DFT results

r2SCAN+rVV10 predicts that the reaction Hf-O + H2O → Hf-OH + H-O of one molecule with one Hf-O bond in a-HfO2 (at one 2.2 Å bond picked as typical, with the attacked Hf bonded to 6 O, and the leaving O to 4 Hf at angles of 99°, 102° and 105° to the bond, in the product) (remark: a learned potential made the glass; other bonds change too; the attacked bond doesn't fully break) has a r(Hf_attacked–O_leaving) of 2.28 Å, a distance from the molecule-derived O to the attacked Hf site of 2.19 Å, a distance between the O of the molecule and the transferred H of 2.86 Å and an internuclear distance r from the migrating H to the leaving-group O of 1.00 Å.